First-principles data

Formula & Symmetry & System & Method & Result \\
\hline
trigonal ClPTe & P3m1 & - & MACE-MPA-0+D3(BJ) (machine-learned potential) & lowest optical-branch frequency at the BZ center (negative for an imaginary mode) -33.54 cm^-1 \\
hcp aluminum & - & at 5 GPa & DFT (PBEsol) & density of states N(E) averaged over approximately E$_F$ ± 0.2 eV 0.408 states/eV per atom; avg. Fermi velocity v$_F$ 14.47 10⁵ m/s; relative enthalpy ΔH vs. the body-centered cubic structure -73.89 meV per atom \\